DFT results

[r2SCAN+rVV10] orthorhombic NiTiF₈(102) (space group Pmmn): semilocal electron affinity χ = E_vac − EC = 9.03 eV, semilocal ionization energy = 10.66 eV
[r2SCAN+rVV10] triclinic Cs₃K(TeO₃)₂(100) (space group P-1) (remark: about 0.7 eV less on a face of like energy): semilocal electron affinity χ = E_vac − EC = 1.10 eV, semilocal ionization energy = 4.80 eV
[r2SCAN+rVV10] rhombohedral Y₃O₃(OH)Se(0001) (space group R-3m): semilocal electron affinity χ = E_vac − EC = -0.10 eV, semilocal ionization energy = 2.33 eV
[r2SCAN+rVV10] triclinic Cs₂PtTe₂S(100) (space group P1): semilocal electron affinity χ = E_vac − EC = 2.02 eV, semilocal ionization energy = 3.29 eV
[r2SCAN+rVV10] orthorhombic Hf(CN₂)₂(010) (space group Pbcn): semilocal electron affinity χ = E_vac − EC = 3.66 eV, semilocal ionization energy = 6.99 eV
[r2SCAN+rVV10] monoclinic ZrS₃(001) (space group P2₁/m): semilocal electron affinity χ = E_vac − EC = 4.87 eV, semilocal ionization energy = 6.25 eV
[r2SCAN+rVV10] orthorhombic Mg₂GaPN₄(110) (space group Pmn2₁): semilocal electron affinity χ = E_vac − EC = 1.37 eV, semilocal ionization energy = 4.50 eV
[r2SCAN+rVV10] Cs2Cu2TiGeO6 (space group P21/m), (10-2) surface (remark: about 0.3 eV more on a face of like energy): semilocal electron affinity χ = E_vac − EC = 2.00 eV, semilocal ionization energy = 4.37 eV